Ga3AlNAs3 (space group Amm2) by r2SCAN → formation energy -0.29 eV atom⁻¹
RbClF (space group I4/mmm) by r2SCAN → formation energy -2.01 eV atom⁻¹
AsMgRb (space group P4/nmm) by PET-OMat-S (machine-learned potential) → formation energy -0.65 eV atom⁻¹
Ge2In3RhZr3 (space group P-62m) by optB88-vdW (remark: doubtful: it includes the strain energy of another functional's geometry) → formation energy -0.35 eV atom⁻¹
LaNbS4 (space group P2/c) by HSE06 → formation energy -1.57 eV atom⁻¹
KRbNa2Cd2Te4 (space group C222) by AM05 (remark: doubtful: it includes the strain energy of another functional's geometry) → formation energy -0.74 eV atom⁻¹
WCuNi2 (space group I-4m2) by r2SCAN → formation energy 0.17 eV atom⁻¹
N2YZr (space group R-3m) by r2SCAN → formation energy -1.99 eV atom⁻¹
Ca2MnN2 (space group C2/m) by PBEsol (remark: not the ground state) → formation energy -0.86 eV atom⁻¹
Cd3S2Se (space group Pmn21) by PBEsol → formation energy -0.61 eV atom⁻¹
MgO5SiSn (space group Cc) by optB88-vdW (remark: doubtful: it includes the strain energy of another functional's geometry) → formation energy -2.58 eV atom⁻¹
AgCu3Ru2 (space group Amm2) by HSE06 → formation energy 0.51 eV atom⁻¹